Calculated properties

* La₃YBi₃Sb (space group #38): DFT-HSE06 (remark: doubtful: it includes the strain energy of another functional's geometry) energy of mixing from La3YSb4 and La3YBi4 in the Cmmm structure 2.191 meV/atom